IrNi3Cu2 in P-3m1 / GGA-PBEsol / transverse speed of sound in a polycrystal: 2.790 km/s / elastic Debye temperature: 413.8 K
CoPd3 in P4/nmm / r²SCAN / transverse speed of sound in a polycrystal: 2.252 km/s / elastic Debye temperature: 313.1 K
BeZn3TeS3 in Ima2 / PET-MAD-S 1.6 (machine-learned potential) / transverse speed of sound in a polycrystal: 2.857 km/s / elastic Debye temperature: 347.4 K
CrPt12Zn3 in P4/mmm / GGA-PBEsol / transverse speed of sound in a polycrystal: 2.258 km/s / elastic Debye temperature: 309.5 K
GdPdGe in P-62m / r²SCAN / transverse speed of sound in a polycrystal: 2.258 km/s / elastic Debye temperature: 278.0 K
MnRh5Ag2 in I4/mmm / GGA-PBEsol (remark: not the ground state) / transverse speed of sound in a polycrystal: 2.890 km/s / elastic Debye temperature: 398.1 K
Pt3AgAu in P1 / PET-MAD-S 1.6 (machine-learned potential) / transverse speed of sound in a polycrystal: 1.589 km/s / elastic Debye temperature: 211.7 K
BaMn2Si2 in I4/mmm / r²SCAN (remark: doubtful: it relaxed to a cell whose proportions differ from the given one's by over 8%) / transverse speed of sound in a polycrystal: 3.346 km/s / elastic Debye temperature: 398.7 K
PtZn in Pmmn / HSE06 / transverse speed of sound in a polycrystal: 1.874 km/s / elastic Debye temperature: 256.7 K
YSc2AlN4 in Cm / r²SCAN / transverse speed of sound in a polycrystal: 5.119 km/s / elastic Debye temperature: 744.8 K
HgZn2Te3 in Imm2 / GGA-PBEsol / transverse speed of sound in a polycrystal: 1.749 km/s / elastic Debye temperature: 187.6 K
Y2TeS in R3m / HSE06 / transverse speed of sound in a polycrystal: 2.987 km/s / elastic Debye temperature: 338.8 K
Cd3Be2Te5 in Imm2 / GGA-PBEsol / transverse speed of sound in a polycrystal: 1.887 km/s / elastic Debye temperature: 205.1 K
MgIr2Sn2 in Pmmn / GGA-PBEsol / transverse speed of sound in a polycrystal: 2.225 km/s / elastic Debye temperature: 279.8 K
Cu2ZnSnO4 in P-1, P-1 order / SevenNet-0 (machine-learned potential) / transverse speed of sound in a polycrystal: 2.178 km/s / elastic Debye temperature: 312.0 K
PInO3 in Pnma / r²SCAN / transverse speed of sound in a polycrystal: 3.261 km/s / elastic Debye temperature: 471.4 K
CrAl in Fd-3m / GGA-PBEsol / transverse speed of sound in a polycrystal: 3.455 km/s / elastic Debye temperature: 493.6 K
Mn2InN in P6_3/mmc / GGA-PBEsol (remark: not the ground state) / transverse speed of sound in a polycrystal: 3.076 km/s / elastic Debye temperature: 446.5 K
Gd3Te2F4 in I4/mmm / GGA-PBEsol / transverse speed of sound in a polycrystal: 1.989 km/s / elastic Debye temperature: 248.6 K
V3Fe2 in C2/m / GGA-PBEsol / transverse speed of sound in a polycrystal: 3.671 km/s / elastic Debye temperature: 540.8 K
Li2MgZrSeS3 in Pm / GGA-PBEsol / transverse speed of sound in a polycrystal: 3.148 km/s / elastic Debye temperature: 396.4 K
Mo8Co in I4/mmm / r²SCAN / transverse speed of sound in a polycrystal: 3.326 km/s / elastic Debye temperature: 446.9 K
SrCa2In2As4 in P1, P1 order / PET-OMAD-S (machine-learned potential) / transverse speed of sound in a polycrystal: 2.118 km/s / elastic Debye temperature: 229.9 K
MnCoP in P-62m, on the lattice of MnRhP / r²SCAN / transverse speed of sound in a polycrystal: 2.853 km/s / elastic Debye temperature: 392.6 K